At the r2SCAN+D3(BJ)+SOC level, V_Pt⁰ (4-fold site) in Sn4Pt3RhCa2 [P-4m2] (30-atom cell, from the pure elements) (remark: doubtful: it includes the strain energy of another functional's geometry) shows a formation energy of 1.4 eV.

At the r2SCAN+rVV10 level, Ni_i⁰ in ZnNi4Y2As3 [P-4m2] (30-atom cell, from the pure elements) shows a formation energy of 2.1 eV.

At the r²SCAN level, P_i⁰ in InNaK2P2 [C2/c] (24-atom cell, from the pure elements) (remark: doubtful: it includes the strain energy of another functional's geometry) shows a formation energy of 1.1 eV.

At the optB86b-vdW level, Vac_Sb⁰ in VTi6Sb2 [P-62m] (27-atom cell, from the pure elements) (remark: doubtful: it includes the strain energy of another functional's geometry) shows a formation energy of 3.6 eV.

According to HSE, Vac_V⁰ (4-fold site) in V4C3 [Cmmm] (28-atom cell, C-rich) (remark: doubtful: it includes the strain energy of another functional's geometry) has a formation energy of 2.9 eV.

At the r2SCAN+rVV10 level, a neutral Ni vacancy in LiZrNiIn [F-43m] (32-atom cell, from the pure elements) shows a formation energy of 2.6 eV.

According to HSE, S_i⁰ in VKS2O8 [R-3] (36-atom cell, from the pure elements) (remark: doubtful: it includes the strain energy of another functional's geometry) has a formation energy of 3.7 eV.

At the MS0 level, Y_Au⁰ (8-fold site) in Au4RhY5 [P4/mmm] (40-atom cell, from the pure elements) (remark: doubtful: it includes the strain energy of another functional's geometry) shows a formation energy of 3.3 eV.